Computed values

PBEsol gives a (101)-oriented surface of RbFe2As2 in No. 139 (7.2 Å film) a DOS near E_F (about ±0.2 eV) of 0.793 states/eV per atom, a spin polarization ratio near the Fermi energy of -53.80 % and a largest on-site spin moment of 2.128 μ_B. PBEsol predicts that a (11-20)-oriented surface of HfZrCN in No. 160 (9.7 Å film) has a work function φ of 3.26 eV. PBE+D3 predicts that Cu2Bi2Al2S3Cl8 in No. 176 has a calculated largest eigenvalue gap in the neighborhood of the Fermi level of 1.247 eV and a calculated E_LUMO − E_HOMO of 1.247 eV. PBE+D3(BJ) predicts that neutral interstitial Al in chalcopyrite copper aluminum diselenide (32-atom cell, from the pure elements) (remark: doubtful: it includes the strain energy of another functional's geometry) has a formation energy of 2.85 eV. r2SCAN predicts that the (100) surface of Ta2Ga3 in P4/m (22.1 Å film) has a work function φ of 4.25 eV. r2SCAN gives a (11-20)-oriented surface of MgZn2Se3 in No. 156 (4.1 Å film) a calculated direct band gap of 3.006 eV. r2SCAN gives the (11-20) surface of Sn2GeSTe2 in P3m1 (8.4 Å film) an ionisation energy of 4.73 eV. PBE gives Hf-site W in HfTiN2 in No. 12 (25% W) a DOS near E_F (about ±0.4 eV) of 0.369 states/eV per atom. HSE06 predicts that the (110) surface of Sb4Se3Te3 in P-1 (14.0 Å film) has an ionisation energy of 5.09 eV. r2SCAN predicts that the (100) surface of Hf2Al3 in Fdd2 (9.5 Å film) has a calculated energy band gap of 0.00 eV. r2SCAN gives the (11-20) surface of HfGa in P-6m2 (6.2 Å film) a work function φ of 3.23 eV. MACE-MPA-0 (machine-learned potential) gives Ga4Sc3AlO12 in No. 1 a polycrystalline shear wave velocity of 3.575 km/s and a Debye temperature (elastic) of 525.3 K. r2SCAN predicts that Nb substituting for Ta (next to 2 As and 4 P) in Ta2AsP in Imm2 (25% Nb) has a DOS near E_F (about ±0.4 eV) of 0.182 states/eV per atom. PBE gives a (11-20)-oriented surface of Hg2ZnS2Se in No. 156 (8.3 Å film) a surface energy of 0.11 J/m². PW91 predicts that IrSbS in No. 31 (remark: doubtful) has a m_e* of 0.50 m_0. MACE-MPA-0 (machine-learned potential) predicts that GaAl2N3 in Cm has a formation energy per atom of -1.15 eV atom⁻¹. HSE06@PBE gives a (0001)-oriented surface of alpha-quartz silica (9.2 Å film) an ionisation energy of 9.77 eV. Experiment gives SiO2 (amorphous) an ionisation energy of 9.4 eV. PBEsol gives Na-site Pt in sodium sulfate-V (1 in 8) a total magnetic moment per cell of 0.999 μ_B and a largest on-site spin moment of 0.733 μ_B. PET-OMat-S+D3(BJ) (machine-learned potential) gives S-site Te in HfSnSSe3 in No. 156 (1 in 4) a substitution energy of 0.77 eV. r2SCAN gives Se-site Cl (site 2 of 4) in Cd3Hg3S2Se4 in No. 156 (1 in 12) a unit-cell parameter a of 4.313 angstrom, a c-axis length of 21.18 angstrom, a mean dopant-site bond length (CN = 4) of 2.931 angstrom and a volumetric strain based on volume per atom of 1.061 %. SevenNet-l3i5 (machine-learned potential) predicts that a nanosheet of Hf2ZrSe3S3 has an average in-plane Young's modulus Y_2D of 56.86 N/m. PBE+D3(BJ) gives In4Te3S in No. 6 an average distance d_avg from Te to the 3 nearest atoms of 2.843 angstrom. PBEsol gives a (010)-oriented surface of Al4PAs2Sb in No. 8 (8.1 Å film) a calculated energy band gap of 0.97 eV. LDA gives a (001)-oriented surface of B1 indium nitride (11.8 Å film) (remark: doubtful: it includes the strain energy of another functional's geometry) a surface energy of 1.13 J/m².